Q: What does MACE-MPA-0 (machine-learned potential) give for V₃Al₃N₈ (space group No. 174) (uniaxial strain ∥ [1-100]: +0.8%)?
A: The cell volume per atom is 13 A^3/atom.

Q: What does SevenNet-0 (machine-learned potential) give for ZrMg₂SiO₆ (space group No. 146)?
A: The cell volume per atom is 10 A^3/atom.

Q: What does GFN1-xTB (tight binding) give for GaAl2PAs2 (space group P3m1) (at 6 GPa)?
A: The cell volume per atom is 20 A^3/atom.

Q: What does PET-OMat-S (machine-learned potential) give for RuCo2NiSi8 (space group C2/m) (+2% biaxial strain in the (100) plane)?
A: The cell volume per atom is 14 A^3/atom.